First-principles data

Calculations on an O vacancy holding one H (charge 0; as H on metal; the missing O was bonded to 2 In and 1 Ga; nearest metals Ga at 1.6 Å, In at 2.2 Å, In at 2.7 Å, Ga at 3.1 Å and Ga at 3.4 Å) in amorphous oxide of In and Ga in the atomic ratio 1:2 with LAK on r2SCAN geometries (remark: not checked against measurements; a learned potential made the glass; this form is never the stable one in HSE06) yield an In, Ga and H hyperfine-induced ESR width (SD of the full spectrum about its centre) of 953.0 mT, a standard deviation σ of the entire In, Ga and H hyperfine pattern in ESR after removing the nucleus with the largest contribution of 29.6 mT and a participation ratio P of the spin distribution (~180-atom cell, whole cell = 1) of 0.026.
Calculations on a Zn atom (neighbours O at 1.93, 2.06, 2.18 and 2.30 Å; H at 1.78 Å; nearest metal Zn at 2.82 Å; 1.78 Å from the defect) at an O vacancy holding one H (charge 0; as H on metal; the missing O was bonded to 1 Ga and 2 Zn; nearest metals Ga at 1.8 Å, Zn at 1.9 Å, Zn at 2.1 Å, Zn at 2.8 Å and Zn at 3.8 Å) in reduced-density amorphous InGaZnO₄ (ρ = 5.24 g cm⁻³) with HSE06 on r2SCAN geometries (remark: a learned potential made the glass; it may ionize in a larger cell; this form is never the stable one in HSE06) yield a spin-up minus spin-down s-electron count in the atomic PAW sphere of 0.012 electrons, an on-site p spin magnetisation within the PAW radius of 0.010 electrons and a d component of the site-projected spin magnetisation (PAW sphere) of 0.005 electrons.
Calculations on the reaction O(g) → O(surface) on NiAl(110) surface carrying 1.1 adsorbed oxygen atoms per nm², with no adsorbates beforehand (simulation cell with a 0.92 nm² cross-section parallel to the surface) with r2SCAN+rVV10 (remark: this method missed its lab check) yield an integral reaction energy at this coverage, averaged from zero coverage of -6.11 eV.
With RPBE, we obtain for an adsorbed Cu 3-mer on O-modified Mo(110) (2×1 adlayer, θ = 1/2, threefold-coordinated sites) (lowest-lying isomer found, unreacted with the support) (remark: the same calculation in r2SCAN+rVV10 missed its lab check) an energy gain per atom on clustering of isolated adatoms (positive if clustering is favourable) of 0.22 eV, a formation energy per atom with respect to bulk metal of 0.67 eV and an average binding energy per atom of the supported cluster, free-atom reference (positive = bound) of 2.37 eV.
With rev-vdW-DF2, we obtain for an ordered monolayer of the amine C8H19N (R-NH2 → RNH2*, R = octyl) on bare m-HfO₂(001) surface (remark: this kind of calculation missed its lab check; at one density or more, includes a rearrangement of the surface) an energetically most favourable coverage on a per-molecule basis, of 2.53 and 3.79 of 2.53 molecules/nm².
With ωB97X-D3(BJ), we obtain for gaseous BH2⁻ (triplet, anion of: boron dihydride) (remark: a ground state's spin is unsure) a Hirshfeld charge q(B) of -0.68 e, a Hirshfeld partial charge on each hydrogen atom of -0.16 e, a Hirshfeld spin population on the B atom of 1.74 and a Hirshfeld atomic spin population of each H of 0.13.
With r2SCAN, we obtain for Li substituting for Si in nickel monosilicide (NiSi) [Pnma, #62] (rich limits from the elemental reference phases or the onset of spontaneous vacancy formation, neglecting secondary compound phases) (remark: not checked against measurements) a heat of solution of bulk lithium at the Ni-rich limit of -0.54 eV and a heat of solution of bulk lithium at the Si-rich limit of 0.41 eV.
With ωB97M-V//PBE0-D3(BJ), we obtain for the gas-phase reaction GeMe3(vinyl) → GeMe3 + vinyl (remark: not checked against measurements) a bond dissociation enthalpy (BDE) at 298 K of 368.3 kJ mol⁻¹, a reaction Gibbs free energy at 298 K and 1 bar of 316 kJ mol⁻¹, a reaction Gibbs free energy at 500 K and 1 bar of 280 kJ mol⁻¹ and a reaction Gibbs free energy at 700 K and 1 bar of 244 kJ mol⁻¹.
With ωB97M-V//ωB97X-D3(BJ), we obtain for the gas-phase dissociation Ir(NMe2)2⁻ → Ir(NMe2)⁻ + NMe2 (remark: not checked against measurements) a D(0 K) of 3.51 eV.
Calculations on an O–Au defect pair (Oᵢ–Au_Si) in silicon (Si) (charge 0, spin 1/2, about Cs symmetry, nucleus: Si with 3 Si at 2.33 to 2.36 Å and 1 Au at 2.42 Å, with the most spin, mean of 2 alike) with r2SCAN on HSE06 geometries (remark: the isotropic part lacks core polarization) yield an isotropic hyperfine constant a(²⁹Si) of -86.2 MHz and an anisotropic HF interaction constant b for ²⁹Si (defined by A∥ = a + 2b) of -21.5 MHz.
With HSE06, we obtain for B on C's site next to a vacancy of C in 3C-SiC [F-43m] (in its lowest form at each charge) (remark: not checked against measurements) a lowest eigenvalue of the elastic dipole tensor in charge state 0 (positive for lattice expansion) of -1.3 eV, a middle principal value of the elastic dipole tensor Pij at q = 0 (positive = expands the crystal) of 0.9 eV and a maximum eigenvalue of the elastic dipole tensor Pij for q = 0 (positive = expansive) of 13.9 eV.
Calculations on a single gas-phase pair of neutral Sc and Ga atoms (lowest-energy electronic solution found, interaction potential in units of the bare nucleus–nucleus Coulomb energy) with scalar-relativistic r2SCAN (remark: not checked against measurements) yield a V(r)/[Z₁Z₂e²/(4πε₀r)] at a separation of 0.5 Å of 0.0621, a V(r)/[Z₁Z₂e²/(4πε₀r)] at a separation of 0.6 Å of 0.0398, a V(r)/[Z₁Z₂e²/(4πε₀r)] at a separation of 0.7 Å of 0.0270, a V(r)/[Z₁Z₂e²/(4πε₀r)] at a separation of 0.8 Å of 0.0193, a V(r)/[Z₁Z₂e²/(4πε₀r)] at a separation of 0.9 Å of 0.0141 and a V(r)/[Z₁Z₂e²/(4πε₀r)] at a separation of 1 Å of 0.0102.